amorphous Al2O3/amorphous In3GaZn2O8 heterostructure, O atom (bonded to 1 H at 1.00 Å, 1 Zn at 2.00 Å and 2 In at 2.12 to 2.49 Å; bonded to the added H; 6.6 Å into the amorphous In3GaZn2O8 from the other interface) at W on In's site with added H (charge +3; spin moment 1 μB; 7.0 Å into the amorphous In3GaZn2O8 from the interface) in a stack by HSE06 (remark: one small model of the interface; includes a wider rearrangement of the stack) => intrinsic-atomic-orbital (IAO) charge of O (ground state) -0.86 e
amorphous ZrO2 on amorphous Al2O3, O atom (bonded to 3 Zr at 2.00 to 2.58 Å; 2.4 Å from the defect's centre; 5.4 Å into the amorphous ZrO2 from the other interface) at interstitial H (charge -1; 5.2 Å into the amorphous ZrO2 from the interface) in a stack by HSE06 (remark: one small model of the interface; includes a wider rearrangement of the stack) => intrinsic-atomic-orbital (IAO) charge of O (ground state) -0.80 e
HfO2/SiO2 on Si(001), O atom (bonded to 1 B at 1.36 Å and 1 Si at 1.67 Å with an angle of 136°; bonded to the added B; 0.3 Å into the Si from the Si/SiO2 interface at the channel's upper face) at a Si dangling bond (backed by two Si and one O) with B in place of the Si (charge 0; 1.0 Å into the Si from the Si/SiO2 interface at the channel's upper face) in a stack by HSE06 (remark: one small model of the interface) => intrinsic-atomic-orbital (IAO) charge of O (ground state) -0.63 e
HfO2/Si(001), O atom (bonded to 3 Hf at 2.05 to 2.28 Å; 4.0 Å from the defect's centre; 2.8 Å into the amorphous HfO2 from the interface) at an O vacancy with added 2 H (charge 0; at the interface) in a stack by HSE06 (remark: one small model of the interface) => intrinsic-atomic-orbital (IAO) charge of O (ground state) -0.80 e
GeO2/Ge(001), O atom (bonded to 2 Ge at 1.75 to 1.87 Å with an angle of 106°; 2.2 Å from the defect's centre; 2.0 Å into the amorphous GeO2 from the interface) at interstitial H (charge -1; 0.1 Å into the amorphous GeO2 from the interface) in a stack by HSE06 (remark: one small model of the interface; includes a wider rearrangement of the stack; atoms move off their sites) => intrinsic-atomic-orbital (IAO) charge of O (ground state) -0.86 e
Si(001)–SiO2 interface model 3, added O atom (bonded to 2 Si at 1.64 to 1.65 Å with an angle of 135°; 1.7 Å into the Si from the interface) at a regular Si-Si bond with added O (charge 0; 1.5 Å into the Si from the interface) in a stack by HSE06 (remark: one small model of the interface) => intrinsic-atomic-orbital (IAO) charge of O (ground state) -0.91 e
Al2O3 on Si(001), O atom (bonded to 1 P at 1.65 Å and 1 Si at 1.67 Å with an angle of 158°; bonded to the added P; 0.1 Å into the Si from the interface) at a Si dangling bond (backed by two Si and one O) with P in place of the Si (charge 0; 0.5 Å into the Si from the interface) in a stack by HSE06 (remark: one small model of the interface) => intrinsic-atomic-orbital (IAO) charge of O (ground state) -0.85 e
Al2O3-on-GaN heterostructure with (0001) substrate orientation, O atom (bonded to 3 Al at 1.78 to 1.85 Å; 3.5 Å from the defect's centre; 1.4 Å into the amorphous Al2O3 from the interface at the N face (000-1) of GaN) at an N dangling bond (backed by three Ga) with O in place of the N (charge 0; 1.2 Å into the GaN from the interface at the N face (000-1) of GaN) in a stack by HSE06 (remark: one small model of the interface; the glass has partly ordered) => intrinsic-atomic-orbital (IAO) charge of O (ground state) -0.88 e
amorphous HfO2/amorphous InGaZnO4 heterostructure, O atom (bonded to 3 Hf at 2.03 to 2.24 Å; 2.5 Å from the defect's centre; 3.3 Å into the amorphous HfO2 from the interface) at an O vacancy (charge 0; 1.9 Å into the amorphous HfO2 from the interface) in a stack by HSE06 (remark: one small model of the interface; includes a wider rearrangement of the stack; atoms move off their sites; the carrier is trapped on other atoms nearby) => intrinsic-atomic-orbital (IAO) charge of O (ground state) -0.76 e